DFT results

Compound; Space group; Case; Method; Remark; Result
In7As5Sb2; Immm, no. 71; neutral vacancy on the indium sublattice (site 3 of 4), 28-atom cell; hybrid DFT (HSE06); -; density of states within about 0.4 eV of the Fermi energy 0.508 states/eV per atom
Mn5Si3-type Zr5Si3; -; molybdenum substitutional on zirconium (8-fold site), 1 in 20; MS-PBEl; -; density of states within about 0.4 eV of the Fermi energy 0.516 states/eV per atom
Fe2Pt9Au; P4/mmm, no. 123; palladium substitutional on platinum (site 3 of 4), 1 in 36; DFT (r2SCAN); -; "density of states within about 0.4 eV of the Fermi energy 0.730 states/eV per atom; spin polarization near the Fermi level -11.80 %; total magnetization of the cell 40.03 μB; highest spin moment of any atom 3.582 μB"
CaZrFe4Si4; P4/mmm; neutral Si vacancy (4-fold site), 40-atom cell; DFT (PBEsol); doubtful; total magnetization of the cell 3.111 μB